DFT results

plasma-free ALD of Ir metal on Ir(111) by successive pulses of IrCl3, NH3 and H2 (doses: 10 Pa for 2 s then 100 Pa for 10 s then 100 Pa for 10 s, with 5 s purges) was studied in a mean-field microkinetic model on optB88-vdW//rev-vdW-DF2 (worse than guessing on published processes) (remark: this model missed its lab check; unlimited, CVD-like growth from an endless supply of gas), where its net Ir growth per cycle (300 °C) equals 22 atoms/nm² and its net Ir growth per cycle (400 °C) equals 1500 atoms/nm². Within a mean-field microkinetic model on r2SCAN+rVV10//rev-vdW-DF2 (worse than guessing on published processes), IrSi-on-IrSi(011) thermal ALD (Si termination, b < a < c, Ir(Me-amd)(CO)2 first, SiH2I2 second) (doses: 10 Pa for 2 s then 100 Pa for 10 s, with 5 s purges, Me-amd: N,N'-dimethylacetamidinate) (remark: this model missed its lab check; growth from the precursor alone may be false; the precursor already loosens a ligand as it lands; the model has no sink for the precursor's carbon, so any that stays limits growth; some by-products' volatility is assumed; no growth of IrSi, with solid SiC favoured; that may be false, as this functional puts deposition too far uphill) is found to have a net Ir growth per cycle (200 °C) of 0.00 atoms/nm² and a net Si growth per cycle (200 °C) of 0.00 atoms/nm².